Within r2SCAN meta-GGA, Sr2AgAu6Al in C2/m is found to have a cell volume per atom of 23.6 A^3/atom.